{"formula": "chalcopyrite lithium indium telluride", "sg": "#122", "case": "under biaxial strain of +2.4% in the (110) plane", "xc": "DFT-PBEsol", "remark": "without LO-TO splitting", "highest-frequency Γ mode without LO–TO splitting [cm-1]": 313}